We ran r2SCAN+rVV10 on Gd2SiAt2 (P-3m1) and found that its unsigned on-site spin magnetic moment (Gd, w/ SOC) is 7.04 μB.
When tetragonal Ca2AgZn3Sn4 (P-4m2, No. 115) is calculated with DFT (r2SCAN), the DOS at EF with SOC is 0.25 per eV per atom.
When Y2NiTiO6 (P21/c) is calculated with r2SCAN+U, the stiffness matrix element C44 is 116 GPa, the stiffness matrix element C55 is 85.4 GPa, the stiffness matrix element C66 is 87.4 GPa, the stiffness matrix element C15 is -0.7 GPa, the stiffness matrix element C25 is -3.7 GPa and the stiffness matrix element C35 is 9.8 GPa.
When NiAsF (P2/m) is calculated with DFT (r2SCAN), the mean atomic volume is 14.3 Å³/atom.
When tetragonal YRh4CuGa2 (P4/mmm, No. 123) is calculated with DFT (r2SCAN), the calculated band-gap energy is 0.00 eV.
When monoclinic Cu2AgZn8 (C2/m, No. 12) is calculated with DFT (r2SCAN), the enthalpy of formation is -0.04 eV atom⁻¹.
When orthorhombic Fr2NiPo2 (Immm, No. 71) is calculated with r2SCAN shifted to the HSE06 gap with spin–orbit coupling, the calculated absorption threshold measured from the band-gap energy is 0.43 eV and the photon energy at which the direct absorption coefficient reaches 10 μm⁻¹ is 1.64 eV.
We ran r2SCAN+rVV10 shifted to the HSE06 gap on orthorhombic SrCaMgAsP (Cmc21, No. 36) and found that its calculated absorption threshold measured from the band-gap energy is 0.39 eV, its photon energy at which the direct absorption coefficient reaches 10 μm⁻¹ is 2.84 eV, its linear absorption coefficient (direct transitions, 589 nm) is 0.68 per μm and its ideal solar cell efficiency η (thickness L = 0.5 μm, direct absorption) is 16.2 %.
We ran DFT (r2SCAN) on orthorhombic Dy2Tl (Pmmn, No. 59) and found that its width of the hyperbolic region is 0.00 eV and its mean imaginary part of the interband dielectric function from 800 to 2500 nm is 31.
When K3BiHg2O6 (C2/m) is calculated with r2SCAN shifted to the HSE06 gap, the calculated absorption threshold measured from the band-gap energy is 0.35 eV, the photon energy at which the direct absorption coefficient reaches 10 μm⁻¹ is 3.88 eV, the linear absorption coefficient (direct transitions, 589 nm) is 0.00 per μm and the ideal solar cell efficiency η (thickness L = 0.5 μm, direct absorption) is 6.6 %.
We ran DFT (r2SCAN) on orthorhombic Pt2AuZn8 (Immm, No. 71) and found that its plasma energy is 6.46 eV, its Fermi velocity vF (rms) is 9.77 ×10⁵ m/s, its bulk resistivity × electron mean free path is 12.1 ×10⁻¹⁶ Ω m², its ħω_p,min is 5.17 eV, its max. plasma freq. is 7.30 eV and its resistivity–mean free path product along the best axis is 10.3 ×10⁻¹⁶ Ω m².
We ran DFT (r2SCAN) on monoclinic Sr2Mg6Zn (C2/m, No. 12) and found that its mean atomic volume is 27.6 Å³/atom.
When monoclinic C12H18N2S4 (P21/c, No. 14) is calculated with r2SCAN+rVV10, the mh at 13° to [100] is 3.3 m0, the hole effective mass along b is 4.1 m0 and the hole effective mass at 13 degrees from the direction perpendicular to the ab plane is 5.0 m0.
We ran DFT (r2SCAN) on hexagonal Ti2MnFe3 (P63/mmc, No. 194) and found that its Fermi-level density of states is 0.47 per eV per atom.
We ran r2SCAN+rVV10 on orthorhombic ordered Mg0.5Cd0.5Te (Pmn21, No. 31) and found that its m*_DOS (electrons) is 0.17 m0, its 300 K effective density of conduction-band states NC is 1.7e+18 cm^-3, its gap to the next-higher conduction band is 0.41 eV, its mh* is 0.79 m0, its hole density-of-states effective mass is 0.98 m0 and its Nv at room temperature is 2.4e+19 cm^-3.
We ran DFT (r2SCAN) on monoclinic Ba3Zn3Al (C2/m, No. 12) and found that its plasma energy is 2.17 eV, its Fermi velocity vF (rms) is 2.79 ×10⁵ m/s, its bulk resistivity × electron mean free path is 32.7 ×10⁻¹⁶ Ω m², its ħω_p,min is 1.41 eV, its max. plasma freq. is 2.62 eV and its resistivity–mean free path product along the best axis is 22.2 ×10⁻¹⁶ Ω m².
When Y2RhAgAl4 (Amm2) is calculated with DFT (r2SCAN), the real relative permittivity (n² − k²) at 633 nm is -3.2 and the imaginary relative permittivity (2nk) at 633 nm is 19.
When orthorhombic Zr4RhCu (Cmmm, No. 65) is calculated with DFT (r2SCAN), the width of the hyperbolic region is 0.00 eV and the mean imaginary part of the interband dielectric function from 800 to 2500 nm is 51.
When tetragonal La2NiPtC (P4/mmm, No. 123) is calculated with DFT (r2SCAN), the occupation n_5d per La atom is 2.0, the band center ε_5d − EF of occupied La states is -2.74 eV, the occupation n_4f per La atom is 0.2, the band center ε_4f − EF of occupied La states is -2.24 eV, the occupation n_3d per Ni atom is 8.6 and the band center ε_3d − EF of occupied Ni states is -2.45 eV.
We ran r2SCAN+U on monoclinic Ca3Ni2Si4O14 (C2/c, No. 15) and found that its bulk/shear modulus ratio is 2.28, its longitudinal speed of sound is 6.82 km/s, its transverse wave speed cT is 3.59 km/s, its average sound velocity is 4.01 km/s, its θ_Debye is 531 K and its κ_min is 1.5 W/m-K.
When BiTeO4 (C2/c) is calculated with DFT (r2SCAN), the occupation n_6s per Bi atom is 1.7, the band center ε_6s − EF of occupied Bi states is -10.21 eV, the occupation n_6p per Bi atom is 1.4, the band center ε_6p − EF of occupied Bi states is -5.51 eV, the occupation n_5s per Te atom is 1.2 and the band center ε_5s − EF of occupied Te states is -9.96 eV.
We ran r2SCAN+rVV10 on LaCuPI (R-3m) and found that its m*_DOS (electrons) is 1.9 m0, its 300 K effective density of conduction-band states NC is 6.5e+19 cm^-3, its gap to the next-higher conduction band is 0.62 eV, its mh* is 3.1 m0, its hole density-of-states effective mass is 5.7 m0 and its Nv at room temperature is 3.4e+20 cm^-3.
We ran DFT (r2SCAN) on Mn3Ni12Sb (P4/mmm) and found that its occupation n_5p per Sb atom is 3.6 and its band center ε_5p − EF of occupied Sb states is -5.44 eV.
We ran DFT (r2SCAN) on monoclinic Al4Pu4O11 (Pm, No. 6) and found that its mh* (∥ a) is 0.98 m0, its c-axis hole effective mass is 2.8 m0 and its hole effective mass along b is 5.5 m0.